Within B3LYP-D4/C-PCM, the breaking of the Si-O bond in a cluster model of SiO2, SiF3-OSiH3, on reaction with HF2⁻ in the aqueous phase (explicit solvation by 3 further H2O, 1 mol dm⁻³ etchant, by an associative mechanism) (remark: this method missed its lab check) is found to have a free-energy increase ΔG at 25 °C between the two states identified by ωB97M-V as setting the barrier of 27.7 kJ mol⁻¹.
The band of the symmetric C-H stretch of CH3 bonded to C (2 modes per cell) at the reacting site after the step ZnEt2 → ZnEt* + Et* on clean Ru(0001) (cell covering 1.0 square nanometres) was studied in r2SCAN+rVV10 (remark: not checked against measurements; the product may have lower forms), where its absolute IR intensity A per cell (E-field perpendicular to the surface) equals 13 km/mol.
The recoil ejection of O from the surface of bare anatase TiO2(101) (outermost O atom with 2 O-Ti bonds to the surface, recoil along the outward surface normal, 1.16 nm² cell, 0 K) was studied in RPBE on r2SCAN geometries (remark: not checked against measurements), where its unrelaxed removal energy of neutral O (all atoms fixed) equals 8.06 eV.
K in solid solution in niobium nitride (space group P-6m2, #187) (chemical-potential range limited by precipitation of the pure elements or by vacancies forming spontaneously, without other compounds as competing phases) was studied in PBEsol on r2SCAN geometries (remark: the same calculation in r2SCAN missed its lab check; a structure wasn't relaxed in its final electronic state; this route is in doubt), where its equilibrium activation energy Q for diffusion via Nb vacancies in the Nb-rich limit, measured from its lowest-energy site equals 6.05 eV and its activation energy for Nb-vacancy-mediated diffusion at equilibrium under N-rich conditions, referenced to the most stable site equals 3.39 eV.